First-principles data

Task: estimate the DFT-PBEsol result for alpha-lead fluoride (-1% biaxial strain in the (010) plane).
Answer: distance from lead to the furthest atom in its first coordination sphere 2.616 Å and lattice strain perpendicular to the (010) planes 0.884 %

Task: estimate the DFT-PBEsol result for PZT 50/50 in Pmm2 (+0.8% biaxial strain in the (001) plane).
Answer: distance from lead to the furthest atom in its first coordination sphere 2.935 Å and lattice strain perpendicular to the (001) planes -1.126 %

Q: What does DFT-r2SCAN give for PbSi5Ge4C2 in Cm (+0.5% biaxial strain in the (001) plane)?
A: The distance from lead to the furthest atom in its first coordination sphere is 2.655 Å and the lattice strain perpendicular to the (001) planes is -0.213 %.

Task: estimate the rev-vdW-DF2 result for Pb8S3Se5 in Pm (-0.8% biaxial strain in the (001) plane).
Answer: distance from lead to the furthest atom in its first coordination sphere 3.137 Å and lattice strain perpendicular to the (001) planes 0.137 %

Q: What does DFT-r2SCAN give for lead zirconate in Amm2 (-1% uniaxial strain along [010])?
A: The distance from lead to the furthest atom in its first coordination sphere is 2.651 Å and the average strain perpendicular to the loading direction is 0.329 %.

Task: estimate the DFT-PBEsol result for barium titanium lead oxide (Ba$_{2}$TiPbO$_{6}$) in Amm2.
Answer: distance from lead to the furthest atom in its first coordination sphere 2.183 Å

Task: estimate the DFT-PBE result for lead iron tantalate in Pmm2 (+2% biaxial strain in the (010) plane) (remark: not the ground state).
Answer: distance from lead to the furthest atom in its first coordination sphere 2.793 Å and lattice strain perpendicular to the (010) planes -1.710 %

Task: estimate the DFT-PBE result for calcium lead fluoride (Ca$_{3}$PbF$_{8}$) in Cmmm (+1.5% biaxial strain in the (001) plane).
Answer: distance from lead to the furthest atom in its first coordination sphere 2.567 Å and lattice strain perpendicular to the (001) planes -1.465 %

Task: estimate the DFT-PBEsol result for C$_{3}$GePb$_{3}$Sn in Pm (-1% biaxial strain in the (100) plane).
Answer: distance from lead to the furthest atom in its first coordination sphere 2.578 Å and lattice strain perpendicular to the (100) planes 0.653 %

Q: What does DFT-PBEsol give for the Au-Pb compound AuPb$_{4}$ in Ccce?
A: The distance from lead to the furthest atom in its first coordination sphere is 2.999 Å.

Q: What does DFT-r2SCAN give for barium lead tin oxide (BaPbSn$_{2}$O$_{6}$) in Amm2 (-1.5% biaxial strain in the (100) plane)?
A: The distance from lead to the furthest atom in its first coordination sphere is 2.454 Å and the lattice strain perpendicular to the (100) planes is 0.973 %.

Task: estimate the DFT-PBEsol result for rubidium lead oxide (Rb$_{2}$PbO$_{3}$) in Cmcm.
Answer: distance from lead to the furthest atom in its first coordination sphere 2.192 Å